Simulation summary

Within ωB97M-V//PBE0-D3(BJ), the gas-phase reaction SiCl3OCH(CH2N(CH3)2)(CH3) → CH3CHCHN(CH3)CH3 + SiCl3OH (remark: not checked against measurements) is found to have a reaction enthalpy at 298 K of 53.8 kJ/mol. A N<sub>i</sub>-Sn<sub>Hf</sub> pair in m-HfO<sub>2</sub> (charge +3, C1 symmetry, local vibrational mode: the 2nd highest of 2) was studied in RPBE at r2SCAN's lattice (remark: its lab check passed, but had no case like this; the structure may be metastable in r2SCAN; may lie within the host's longitudinal optical band), where its harmonic wavenumber (96-site cell, one k-point) equals 845 cm-1. Hf<sub>0.75</sub>Zr<sub>0.25</sub>O<sub>2</sub> with the antipolar Pbca structure (σ = 0, single SQS configuration, Hf<sub>24</sub>Zr<sub>8</sub>O<sub>64</sub>) was studied in r2SCAN (remark: not checked against measurements), where its energy relative to the polar Pca21 phase equals -14.5 meV per formula unit. Within PBEsol (partly with r2SCAN force constants) + T-matrix and Boltzmann transport, a Te<sub>Si</sub> center in diamond cubic Si (+2 charge state, excluding phonon scattering by free carriers) (remark: the same calculation in r2SCAN missed its lab check on dopants that give free carriers) is found to have a lattice thermal conductivity at 300 K (1e17 defects/cm³) of 131 W/(m K), a lattice thermal conductivity at 300 K (1e18 defects/cm³) of 126 W/(m K), a lattice thermal conductivity at 300 K (1e19 defects/cm³) of 104 W/(m K) and a lattice thermal conductivity at 300 K (1e20 defects/cm³) of 59.1 W/(m K). Within r2SCAN, Y-substituted wurtzite Al<sub>0.67</sub>Sc<sub>0.33</sub>N (16.7% cation-site substitution) ((0001) epitaxial film, +2% biaxial strain, alloy modeled by one Al<sub>24</sub>Sc<sub>16</sub>Y<sub>8</sub>N<sub>48</sub> SQS) (remark: the same calculation in HSE06 missed its lab check) is found to have a calculated band gap (counting any defect levels) of 2.7 eV. the gas-phase reaction Ta(NtBu)(NEtMe)3 + HF → Ta(NtBu)F(NEtMe)2 + HNEtMe was studied in PBE0-D3(BJ), where its magnitude of the transition state's imaginary frequency equals 180 cm-1, its F-H distance in the transition state (breaking bond) equals 1.067 Å, its Ta-N distance in the transition state (breaking bond) equals 2.130 Å, its N-H distance in the transition state (forming bond) equals 1.378 Å and its Ta-F distance in the transition state (forming bond) equals 2.740 Å. An O atom (neighbours Ga at 1.93 Å (which has 5 O), In at 2.08 Å (4 O), In at 2.24 Å (6 O), In at 2.30 Å (5 O); 2.91 Å from the defect) at an O vacancy (charge +1; the missing O was bonded to 3 In; nearest metals In at 2.1 Å, In at 2.3 Å, In at 2.4 Å, In at 2.8 Å and Ga at 3.7 Å) in non-crystalline In-Ga oxide of metal composition In:Ga = 3:1 was studied in HSE06 on r2SCAN geometries (remark: not checked against measurements; a learned potential made the glass; it may ionize in a larger cell; this form is never the stable one in HSE06), where its isotropic ¹⁷O hyperfine coupling equals -71.6 MHz, its principal ¹⁷O hyperfine value (smallest in size) equals -59.4 MHz, its principal ¹⁷O hyperfine value (middle in size) equals -60.1 MHz and its principal ¹⁷O hyperfine value (largest in size) equals -95.3 MHz. Within r2SCAN-D4//ωB97X-D3(BJ), the gas-phase dissociative ionization e⁻ + SnF4(CO) → SnF3(CO)⁺ + F + 2 e⁻ (remark: not checked against measurements) is found to have a thermochemical threshold energy at 0 K of 13.46 eV. Within transition-state theory with Eckart tunneling on CCSD(T)//ωB97X-D3(BJ), the gas-phase formation of NbHF<sub>4</sub> and AlH<sub>2</sub>F from NbF<sub>5</sub> and AlH<sub>3</sub> via ligand exchange (remark: not checked against measurements; in ωB97M-V at 300 °C it's limited by collisions, so only an upper bound; overstated, as the saddle lies below the reactants; its basis overbinds saddles with such heavy atoms, so the barrier is probably too low) is found to have a log10 of the rate constant in cm³ molecule⁻¹ s⁻¹ (100 °C, high-pressure limit) of -9.4, a log10 of the rate constant in cm³ molecule⁻¹ s⁻¹ (200 °C, high-pressure limit) of -9.3, a log10 of the rate constant in cm³ molecule⁻¹ s⁻¹ (300 °C, high-pressure limit) of -9.3 and a log10 of the rate constant in cm³ molecule⁻¹ s⁻¹ (400 °C, high-pressure limit) of -9.2. Within DD-PBE0 on HSE06 geometries, a V<sub>O</sub>-V<sub>O</sub> pair in hexagonal La<sub>2</sub>O<sub>3</sub> (charge -2, spin 1, on the O site with 6 La at a mean 2.73 Å and the O site with 4 La at a mean 2.39 Å, about Cs symmetry, nucleus: La with 6 O at 2.34 to 2.73 Å, 6.73 Å from the atom with the most spin, mean of 2 alike) (remark: hardly checked against measurements for such a metal; the orbital term is left out, and may be large; the isotropic part lacks core polarization) is found to have an isotropic ¹³⁹La hyperfine coupling a of 12.8 MHz and an axial ¹³⁹La hyperfine coupling b (A∥ = a + 2b) of 1.01 MHz. A Ga atom (bonded to 4 O; 3.74 Å from the defect) (the higher in coupling of 2 such) at an O vacancy holding one H (charge +1; as H on metal; the missing O was bonded to 1 In and 2 Zn; nearest metals Zn at 1.8 Å, Zn at 1.9 Å, In at 2.8 Å, Zn at 2.8 Å and Zn at 3.3 Å) in non-crystalline In–Ga–Zn oxide with [In]:[Ga]:[Zn] = 1:1:2 was studied in r2SCAN (remark: such values missed their lab check; a learned potential made the glass), where its quadrupole coupling C_Q of ⁷¹Ga equals 14.3 MHz and its field-gradient asymmetry η equals 0.64. Interstitial Li (Li<sub>i</sub>) diffusion in wurtzite GaN (space group P6<sub>3</sub>mc) (path: the lowest for long-range travel along one line, charge +1) was studied in HSE06 (remark: not checked against measurements), where its migration barrier equals 1.17 eV, its migration volume (positive if pressure raises the barrier) equals 1.5 Å³, its slope of the migration barrier with tensile biaxial strain in the (001) plane equals -91 meV/% and its slope of the migration barrier with tensile strain under uniaxial stress along [100] equals -31 meV/%. An O atom (bonded to 1 In, 1 Ga and 2 Zn; 3.04 Å from the defect) at interstitial H (charge -1; as H on metal; nearest metals In at 1.7 Å, In at 2.1 Å, Zn at 2.5 Å, In at 3.2 Å and In at 3.4 Å) in amorphous In-Ga-Zn oxide (In:Ga:Zn = 2:1:1) was studied in r2SCAN (remark: not checked against measurements; a learned potential made the glass; usually not the lowest form at this charge; includes a lasting rearrangement of the glass; without the cell's charged background, about 0.2 eV higher per unit of positive charge; with the core hole its sign may differ), where its initial-state O 1s binding-energy shift (relative to its element's mean in the defect-free film) equals 0.08 eV and its initial-state O 1s binding-energy shift (relative to the same atom without the defect) equals 0.03 eV. the polar Pca2₁ phase of HfO<sub>2</sub> with 12.5 cat.% Ce (coherently strained (111) film, +2% biaxial, disorder represented by one Hf<sub>28</sub>Ce<sub>4</sub>O<sub>64</sub> quasirandom cell, single ferroelectric domain, 1-axis long, 3-axis parallel to the fluorite-referenced polarization) was studied in LDA (remark: not checked against measurements), where its elastic constant C44 equals 83 GPa, its elastic constant C55 equals 73 GPa and its elastic constant C66 equals 108 GPa. hydrolytic Si–O cleavage facilitated by aqueous H<sub>2</sub>PO<sub>4</sub>⁻ in a Si(OH)F<sub>2</sub>-OSiH<sub>3</sub> cluster representing SiO<sub>2</sub> (associative attack at 1 molar etchant, with 3 more water molecules included explicitly) was studied in LC-ωPBE-D3(BJ)/SMD//B3LYP-D4 (remark: this method missed its lab check), where its Gibbs energy of the fourth transition state relative to the separated reactants (Si-O breaks, 25 °C) equals 36.5 kJ/mol and its Gibbs energy of the product complex relative to the separated reactants (25 °C) equals 6.6 kJ/mol. Within rev-vdW-DF2//r2SCAN+rVV10, the reaction RuO4 → RuO3* + O* at a full inhibitor layer of (dimethylamino)trimethylsilane (bound by SiMe3(NMe2) → SiC5H14N* + ½ H2; 1.9 per nm²), less one molecule per cell, on clean Ru(0001) (supercell area of 1.57 nm²) (remark: not checked against measurements; an unconfirmed saddle) is found to have a transition-state energy (relative to the separated reactants) of -4.89 eV and a shift of the transition-state energy by the inhibitor (inhibited less uninhibited surface, each at its best site) of -0.35 eV. Within HSE06, an As<sub>i</sub> center in zinc-blende GaSb is found to have a distance from the As atom to its nearest neighbour, Ga (charge +1) of 2.33 Å, a distance from the As atom to its nearest neighbour, Ga (charge 0) of 2.37 Å and a distance from the As atom to its nearest neighbour, Ga (charge -1) of 2.32 Å. gaseous CH2=CF (name: 1-fluorovinyl radical) was studied in B2GP-PLYP-D3(BJ)//ωB97X-D3(BJ), where its adiabatic ionization energy equals 8.77 eV and its adiabatic electron affinity equals 1.45 eV. Within r2SCAN+rVV10, monoclinic (P21/c) HfO2 with Sc on 6.25% of the cation sites and W on 3.12% of the cation sites (stress-free, one quasi-random Hf29Sc2WO64 cell) is found to have a mean static permittivity (at fixed strain) of 17.9, a lowest principal static permittivity (at fixed strain) of 14.5, a middle principal static permittivity (at fixed strain) of 18.6 and a highest principal static permittivity (at fixed strain) of 20.5. Within transition-state theory on ωB97M-V//r2SCAN+rVV10, the reaction [C2H3O2]* + HfCl4 → Cl* + [C2H3O2]HfCl3 at a full inhibitor layer of acetic acid (bound by AcOH + NH2* → C2H3O2* + NH3; 4.3 per nm²) on non-crystalline Si<sub>3</sub>N<sub>4</sub> with 4.3 surface NH<sub>2</sub> and 4.3 surface NH per square nanometer (1.16 nm² slab cell, gas phase at 10 Pa) (remark: not checked against measurements; its edge-sharing tetrahedra may be unusually reactive; one patch of a glass that a learned potential made; the slab has a lower form; with estimated vibrations) is found to have a log10 of the net rate per site in s⁻¹, ignoring competing reactions (150 °C) of -21.1, a log10 of the net rate per site in s⁻¹, ignoring competing reactions (250 °C) of -14.6 and a log10 of the net rate per site in s⁻¹, ignoring competing reactions (350 °C) of -10.1. the reactant complex of the gas-phase ligand exchange Ru(CH3)Cp(CO)2 + AlH3 → RuH(CH3)(CO)2 + AlH2Cp (singlet) was studied in ωB97X-D3(BJ), where its Ru-C distance (bond that the reaction breaks) equals 2.22 Å, its Ru-C Mayer bond order (bond that the reaction breaks) equals 2.06, its Al-H distance (bond that the reaction breaks) equals 1.60 Å, its Al-H Mayer bond order (bond that the reaction breaks) equals 0.94, its Ru-H distance (bond that the reaction forms) equals 3.45 Å and its Ru-H Mayer bond order (bond that the reaction forms) equals 0.00. The reaction O-H* + Ru(EtCp)(dmpd) → O-Ru(EtCp)* + Hdmpd (Ru(EtCp)(dmpd) = (2,4-dimethylpentadienyl)(ethylcyclopentadienyl)ruthenium) on methylated amorphous SiO<sub>2</sub> with 2.8 Si-CH<sub>3</sub>/nm² and 1.4 OH/nm² (model of SiOCH) (supercell area of 1.45 nm²) was studied in r2SCAN+rVV10 (remark: one patch of a glass that a learned potential made; the slab may have a lower form), where its length of the new Ru-O bond in the product equals 1.93 Å. Within CCSD(T)//ωB97X-D3(BJ), the gas-phase dissociative ionization e⁻ + GaH3(OMe2) → GaH3 + Me2O⁺ + 2 e⁻ (remark: not checked against measurements) is found to have a thermochemical threshold energy at 0 K of 10.61 eV. An In atom (bonded to 5 O; 3.04 Å from the defect) at interstitial H (charge -1; as a hydroxyl; nearest metals Ga at 2.3 Å, Zn at 2.4 Å, In at 2.6 Å, Zn at 2.9 Å and In at 3.0 Å) in low-density a-InGaZnO<sub>4</sub> (ρ = 4.75 g/cm³) was studied in r2SCAN (remark: such values missed their lab check, which had only other elements; a learned potential made the glass; metals trap two of the electrons, and in HSE06 such forms are almost never as stable as charge +1), where its quadrupole coupling C_Q of ¹¹⁵In equals -145 MHz and its field-gradient asymmetry η equals 0.30. Within scalar-relativistic CCSD(T), an isolated neutral P–P atom pair (b = 0 trajectory on the lowest electronic state found, as a function of relative translational energy) (remark: not checked against measurements) is found to have a distance of closest approach (at 1000 eV) of 0.4172 Å and a distance of closest approach (at 3000 eV) of 0.2512 Å. the second transition state in the aqueous cleavage of the Si-N bond of SiF3-N(SiH3)2 (a cluster model of silicon nitride) by HF (3 further explicit waters, etchant at 1 mol/L, associative path; at this point: H transfer) was studied in B3LYP-D4/C-PCM, where its Si-N distance (bond to the leaving group) equals 1.811 Å and its magnitude of the imaginary frequency equals 947 cm-1. Within rev-vdW-DF2, H transfer from N<sub>2</sub>H<sub>4</sub>* to hfac* to form Hhfac* and NH<sub>2</sub>NH* on the Ir(111) surface (Hhfac: hexafluoroacetylacetone (enol), hfac: hexafluoroacetylacetonate) is found to have a N-H distance in the transition state (breaking bond) of 1.50 Å, a O-H distance in the transition state (forming bond) of 1.13 Å, a magnitude of the transition state's imaginary frequency (rigid slab) of 635 cm-1, a net Bader charge on the adsorbate in the transition state of -0.88 e and a zero-point correction to the forward barrier of -0.10 eV. rock-salt HfN was studied in PBEsol + Boltzmann transport with electron-phonon scattering (remark: the same calculation in r2SCAN missed its lab check on Hall coefficients for a constant mean free path), where its ordinary weak-field Hall coefficient at 295 K (negative if electron-like) equals -1.31 ×10⁻¹⁰ m³/C and its phonon-limited Hall mobility at 295 K equals 12 cm²/(V s). A full inhibitor layer of diethyl disulfide (bound by Et2S2 → 2 C2H5S*) on clean Mo(110) (supercell area 1.54 nm², surface density 2.6 molecules per nm²) was studied in rev-vdW-DF2//r2SCAN+rVV10 (remark: r2SCAN+rVV10 missed its lab check on layers' densities and losses), where its mean reaction energy per molecule equals -4.98 eV and its reaction energy of putting back the most weakly held molecule equals -4.24 eV. Within HSE06 + one-dimensional multiphonon theory, Te on O's site in β-Ga2O3 (space group C2/m) (on the O site with 3 Ga neighbours at a mean 1.91 Å, net spin 0 μB at charge +4 and 1 μB at charge +3) (remark: the same atoms are lower as another defect; a lower electronic state was found; one charge is never the lowest (negative U); one vibration describes it poorly; from an extrapolated curve; such values missed their lab check badly, and real capture can be far faster) is found to have a direct multiphonon capture cross-section at 300 K (electron capture at charge +4) of 7e-14 cm², a direct multiphonon capture cross-section at 150 K (electron capture at charge +4) of 1.3e-13 cm², a direct multiphonon capture cross-section at 450 K (electron capture at charge +4) of 4.9e-14 cm², a direct multiphonon capture coefficient at 300 K (electron capture at charge +4) of 1.6e-06 cm³/s and an activation energy of the capture cross-section near 300 K (electron capture at charge +4) of -0.02 eV. solid Y2(C4H14NSi2)6 (C4H14NSi2 has SMILES C[SiH](C)[N-][SiH](C)C) (crystalline molecular solid, P-1 symmetry, primitive-cell Z = 2) was studied in rev-vdW-DF2 (remark: this method missed its lab check on differences between like compounds; melting and decomposition are ignored; this method overstates metal-organics' vapor pressures, on average over tenfold; this functional's sublimation energies depend on the pseudopotentials), where its log10 of the vapor pressure in Pa (25 °C) equals -6.0, its log10 of the vapor pressure in Pa (100 °C) equals -0.3, its log10 of the vapor pressure in Pa (150 °C) equals 2.4, its log10 of the vapor pressure in Pa (200 °C) equals 4.5 and its sublimation temperature at a vapor pressure of 1 Torr equals 418 K. the fluorine-on-oxygen substitutional defect in amorphous indium-gallium-zinc oxide (In:Ga:Zn molar ratio of 1:3:2) (charge +1, as a fluoride ion, with F bonded to Ga at 1.88 Å, Zn at 2.20 Å, Zn at 2.21 Å, Zn at 2.24 Å) was studied in r2SCAN (remark: a learned potential made the glass), where its highest harmonic wavenumber of the defect's atoms, with the host held equals 445 cm-1 and its Bader charge of that F equals -0.79 e.